B1 Bi1 S4 Sn1 [P2<sub>1</sub>, no. 4], at a temperature of 300 K by r2SCAN+rVV10 => cubic forces at classical thermal displacements percent of harmonic 18, four phonon percent of heat carrying phonons scattering 17, tunnelling percent of conductivity 15
Cu1 Mg1 O6 Se2 [C2/m, no. 12], at a temperature of 300 K by r2SCAN => frequency below which heat is carried (50%) 61 cm-1, frequency below which heat is carried (90%) 194 cm-1
Ba3In2O5Se [P4/mmm], holes by HSE06+SOC => Seebeck coefficient at 600 K (doping 1e+18 per cm³) 620 μV/K, Seebeck coefficient at 600 K (doping 1e+19 per cm³) 422 μV/K, Seebeck coefficient at 600 K (doping 1e+20 per cm³) 233 μV/K, Seebeck coefficient at 600 K (doping 1e+21 per cm³) 106 μV/K
As1 Cu2 Li1 S4 [I-42m, no. 121] by r2SCAN (remark: without LO-TO splitting) => highest zone-center phonon frequency 371 cm⁻¹